Calculated properties

| Formula | Case | Method | Remark | Relative energy with respect to the ferroelectric Pca2_1 phase [meV per formula unit] |
|---|---|---|---|---|
| (In, Ta) co-doped monoclinic ZrO$_{2}$ (P21/c) with 6.25% In and 6.25% Ta on the cation sites | unstressed, disorder represented by a single Zr$_{28}$In$_{2}$Ta$_{2}$O$_{64}$ quasirandom cell | HSE06 on r²SCAN+rVV10 geometries | not checked against measurements | -55.4 |
| t-ZrO$_{2}$ (space group P42/nmc) with uncompensated vacancies on 1.56% of the O sublattice | Zr$_{32}$O$_{63}$ supercell, zero stress | r²SCAN+rVV10 | this method missed its lab check | 24.0 |
| Yb-doped tetragonal (P42/nmc) Hf$_{0.5}$Zr$_{0.5}$O$_{2}$ with Yb on 12.5% of cation sites and compensating vacancies on 3.12% of O sites | unstressed, disorder represented by a single Hf$_{14}$Zr$_{14}$Yb$_{4}$O$_{62}$ quasirandom cell | r²SCAN+rVV10 | this method missed its lab check | -14.0 |
| P21/c HfO$_{2}$ containing clusters of neighboring substitutional Ce atoms at an overall cation fraction of 12.5% | Hf$_{28}$Ce$_{4}$O$_{64}$ supercell, zero stress | HSE06 on r²SCAN+rVV10 geometries | not checked against measurements | -43.2 |
| tetragonal HfO$_{2}$ in P42/nmc with Ta at 12.5% of the cation sites and cation vacancies at 3.12% of the cation sites for charge neutrality | unstressed, disorder represented by a single Hf$_{27}$Ta$_{4}$O$_{64}$ quasirandom cell | HSE06 on r²SCAN+rVV10 geometries | the same calculation in r2SCAN+rVV10 missed its lab check; the tetragonal cell is distorted, and is tetragonal only on average | 39.1 |
| non-polar orthorhombic (Pbcn) HfO2 with Ce on 6.25% of the cation sites, with the dopants filling adjacent cation planes in turn, normal to the polar phase's b axis | Hf$_{30}$Ce$_{2}$O$_{64}$ supercell, zero stress | DFT (LDA) | not checked against measurements | 119.3 |
| antipolar Pbca phase of Hf$_{0.5}$Zr$_{0.5}$O$_{2}$ with 12.5% of the cations replaced by Y, another 6.25% by Ge and 3.12% of the O atoms removed for charge compensation | unstressed, disorder represented by a single Hf$_{13}$Zr$_{13}$Y$_{4}$Ge$_{2}$O$_{62}$ quasirandom cell | DFT-PBEsol | not checked against measurements | 3.8 |
| Ce-doped Pbcn HfO$_{2}$ (6.25 cat.% Ce) | unstressed, disorder represented by a single Hf$_{30}$Ce$_{2}$O$_{64}$ quasirandom cell | r²SCAN+rVV10 | not checked against measurements | 66.1 |
| Pbcn-ZrO$_{2}$ containing 12.5 at.% Sc (cation basis) and 6.25 at.% F (anion basis) | unstressed, disorder represented by a single Zr$_{28}$Sc$_{4}$O$_{60}$F$_{4}$ quasirandom cell | DFT (r2SCAN) | not checked against measurements | 73.3 |
| antipolar orthorhombic (Pbca) ZrO2 with In on 6.25% of the cation sites and compensating vacancies on 1.56% of the O sites | stress-free, one quasi-random Zr30In2O63 cell | DFT (LDA) | not checked against measurements | -10.4 |
| non-polar orthorhombic (Pbcn) HfO2 with Lu on 6.25% of the cation sites and compensating vacancies on 1.56% of the O sites | stress-free, one quasi-random Hf30Lu2O63 cell | DFT (r2SCAN) | not checked against measurements | 47.0 |
| antipolar Pbca phase of ZrO$_{2}$ with 12.5% of the cations replaced by Y, another 6.25% by Ce and 3.12% of the O atoms removed for charge compensation | unstressed, disorder represented by a single Zr$_{26}$Y$_{4}$Ce$_{2}$O$_{62}$ quasirandom cell | r²SCAN+rVV10 | not checked against measurements; the polar phase is strongly distorted; the antipolar phase is strongly distorted | 0.9 |
| tetragonal (P42/nmc) HfO2 with Gd on 12.5% of the cation sites and Nb on 12.5% of the cation sites | stress-free, one quasi-random Hf24Gd4Nb4O64 cell | DFT (LDA) | the same calculation in r2SCAN+rVV10 missed its lab check | -2.5 |
| P21/c ZrO$_{2}$ with 12.5% of the cations replaced by Bi, charge-balanced by O vacancies at 3.12% site concentration | unstressed, disorder represented by a single Zr$_{28}$Bi$_{4}$O$_{62}$ quasirandom cell | DFT (r2SCAN) | not checked against measurements; the monoclinic phase is strongly distorted | -20.5 |
| antipolar orthorhombic (Pbca) Hf0.5Zr0.5O2 with Ca on 9.38% of the cation sites and compensating vacancies on 4.69% of the O sites | stress-free, one quasi-random Zr15Hf14Ca3O61 cell | r²SCAN+rVV10 | not checked against measurements; a more distorted form of the stress-free polar phase is lower | -40.2 |
| (Lu, Ta):HfO$_{2}$, antipolar orthorhombic Pbca, Lu/(all cations) = 6.25%, Ta/(all cations) = 6.25% | unstressed, disorder represented by a single Hf$_{28}$Lu$_{2}$Ta$_{2}$O$_{64}$ quasirandom cell | DFT-PBEsol | not checked against measurements | -16.3 |